First-principles data

## calcium hexaboride (Pm-3m), in the YB$_6$ lattice
PBE results
polycrystalline shear modulus in the Voigt-Reuss-Hill approximation: 88.79 GPa
Hill-averaged Young's modulus: 226.8 GPa
C$_{11}$: 471.4 GPa
C$_{12}$: 18.88 GPa
C$_{44}$: 41.78 GPa
experiment: unstrained CaB6 (CaB6 type, Pm-3m): Young's modulus = 452 GPa

## NbWS$_2$Se$_2$ (P-6m2)
PBE+D3(BJ) results
calculated density: 7.216 g/cc
average nearest-neighbor distance ⟨d$_{NN}$⟩: 2.499 Å
unit-cell parameter a: 3.288 Å
c-axis lattice parameter: 12.26 Å
avg. NN distance at the Nb site (6 neighbors): 2.462 Å